| crystal | symmetry | functional | remark | result |
|---|---|---|---|---|
| LaYSn2 | Pm | MACE-MPA-0 (machine-learned potential) | - | G_VRH 28.32 GPa; Young's modulus (Voigt–Reuss–Hill average) 72.52 GPa; mixing energy relative to LaSn and YSn in the Cmcm structure 21.30 meV atom⁻¹; ν_VRH 0.280; isotropic aggregate VP 3.802 km/s; shear sound speed (polycrystalline) 2.100 km/s |
| Co3Cu | P4/mmm | PET-OMat-S (machine-learned potential) | - | G_VRH 80.14 GPa; Young's modulus (Voigt–Reuss–Hill average) 207.8 GPa; c11 308.6 GPa; c12 72.80 GPa; c13 138.9 GPa; c33 218.6 GPa |
| Y2Fe3RuAs2P2 | C2 | MACE-MPA-0 (machine-learned potential) | - | G_VRH 69.50 GPa; Young's modulus (Voigt–Reuss–Hill average) 179.2 GPa; frequency of the highest optical mode at Γ in the computed cell 372.2 cm-1; mixing energy relative to YRu2AsP and YFe2AsP in the I4mm structure 11.20 meV atom⁻¹; ν_VRH 0.289; isotropic aggregate VP 5.714 km/s |
| Y3Ge2 | P4/mbm | SevenNet-l3i5 (machine-learned potential) | - | G_VRH 32.45 GPa; Young's modulus (Voigt–Reuss–Hill average) 84.48 GPa; c11 121.3 GPa; c12 47.63 GPa; c13 50.68 GPa; c33 100.2 GPa |
| GaB7In4P8As4 | Fmm2 | PET-OMat-S (machine-learned potential) | - | G_VRH 54.38 GPa; Young's modulus (Voigt–Reuss–Hill average) 137.6 GPa; frequency of the highest optical mode at Γ in the computed cell 657.9 cm-1; mixing energy relative to Ga2InP2As and B2InP2As in the Pmm2 structure 33.98 meV atom⁻¹; ν_VRH 0.265; empirically predicted hardness HV 8.212 GPa |
| FePt3Au2 | C2/m | EAM (force field) | - | G_VRH 50.44 GPa; Young's modulus (Voigt–Reuss–Hill average) 141.1 GPa; frequency of the highest optical mode at Γ in the computed cell 202.4 cm-1; mixing energy relative to FePt5 and FeAu5 in the C2/m structure 174.7 meV atom⁻¹; ν_VRH 0.399; isotropic aggregate VP 3.940 km/s |
| Cd5Zn3S3Se5 | P3m1 | PET-MAD-S 1.6 (machine-learned potential) | - | G_VRH 18.17 GPa; Young's modulus (Voigt–Reuss–Hill average) 49.10 GPa; c11 75.80 GPa; c12 41.88 GPa; c13 39.42 GPa; c33 104.1 GPa |
| Mg3PtPd2 | P4/mmm | MACE-MPA-0 (machine-learned potential) | doubtful: it relaxed to a cell whose proportions differ from the given one's by over 8% | G_VRH 29.78 GPa; Young's modulus (Voigt–Reuss–Hill average) 80.94 GPa; c11 106.8 GPa; c12 90.28 GPa; c13 89.05 GPa; c33 109.6 GPa |
| Ca2LaInSe3S | Pm | MACE-MPA-0+D3(BJ) (machine-learned potential) | - | G_VRH 22.30 GPa; Young's modulus (Voigt–Reuss–Hill average) 56.43 GPa; frequency of the highest optical mode at Γ in the computed cell 211.9 cm-1; mixing energy relative to Ca2LaInSe4 and Ca2LaInS4 in the P2/m structure 4.197 meV atom⁻¹; ν_VRH 0.265; isotropic aggregate VP 3.867 km/s |
| Ni5CuAl4 | P4/mmm | MACE-MPA-0 (machine-learned potential) | - | G_VRH 62.06 GPa; Young's modulus (Voigt–Reuss–Hill average) 165.5 GPa; c11 192.8 GPa; c12 155.8 GPa; c13 146.6 GPa; c33 209.3 GPa |
| BiSb3Se4Te2 | Cm | rVV10 | - | G_VRH 20.96 GPa; Young's modulus (Voigt–Reuss–Hill average) 52.62 GPa; ν_VRH 0.256 |
| La3Rh2CuIn3 | P-62m | PET-OMAD-S (machine-learned potential) | - | G_VRH 21.87 GPa; Young's modulus (Voigt–Reuss–Hill average) 59.86 GPa; c11 97.76 GPa; c12 55.72 GPa; c13 72.66 GPa; c33 88.09 GPa |
| Cs2TlMnCl6 | Fm-3m | SevenNet-l3i5 (machine-learned potential) | - | G_VRH 7.92 GPa; Young's modulus (Voigt–Reuss–Hill average) 21.17 GPa; c11 41.99 GPa; c12 11.33 GPa; c44 4.92 GPa; ν_VRH 0.336 |
| LaPdSiGe | Amm2 | PET-OMat-S (machine-learned potential) | - | G_VRH 42.66 GPa; Young's modulus (Voigt–Reuss–Hill average) 111.0 GPa; frequency of the highest optical mode at Γ in the computed cell 324.1 cm-1; mixing energy relative to LaPdGe2 and LaPdSi2 in the Cmcm structure 8.904 meV atom⁻¹; ν_VRH 0.301; isotropic aggregate VP 4.636 km/s |
| Fe4CoNi3Pt4 | Imm2 | MACE-MPA-0 (machine-learned potential) | - | G_VRH 90.27 GPa; Young's modulus (Voigt–Reuss–Hill average) 236.9 GPa; frequency of the highest optical mode at Γ in the computed cell 252.8 cm-1; mixing energy relative to FeCoPt and FeNiPt in the P63/mmc structure -0.883 meV atom⁻¹; ν_VRH 0.312; isotropic aggregate VP 5.027 km/s |
| CsRbMgI4 | I4mm | GGA-PBEsol | - | G_VRH 5.25 GPa; Young's modulus (Voigt–Reuss–Hill average) 13.95 GPa; frequency of the highest optical mode at Γ in the computed cell 190.8 cm-1; mixing energy relative to Cs2MgI4 and Rb2MgI4 in the I4/mmm structure 0.831 meV atom⁻¹; isotropic aggregate VP 2.244 km/s |